Computed values

At the r²SCAN level, Ba2MgAg6Al (R-3m, No. 166) shows a magnitude of CQ(Al) of 7.47 MHz and a highest ν_NQR(Al) of 2.24 MHz.
At the r²SCAN level, Sc2Au2Ga (P4/mbm, No. 127) shows a magnitude of CQ(Ga) of 18.4 MHz and a highest ν_NQR(Ga) of 9.21 MHz.
At the r²SCAN level, AlB2-type ThNi2 shows a magnitude of CQ(Ni) of 16.7 MHz and a highest ν_NQR(Ni) of 8.35 MHz.
According to r2SCAN+rVV10, GaMo4Te8 (F-43m, No. 216) has a magnitude of CQ(Mo) of 1.16 MHz and a highest ν_NQR(Mo) of 0.326 MHz.